1. Rb2K4O in I4/mmm, (103) surface: r2SCAN γ_surf 0.12 J/m2